First-principles data

- WNbC2 (P-6m2, hexagonal), at the lattice parameters of TaNbC2: r2SCAN electron-phonon resistivity at 300 K 37.1 uOhm cm
- HfPtSi (F-43m, cubic), +2.4% (001) biaxial strain: vdW-DF-C09 m_e* 1.20 m_e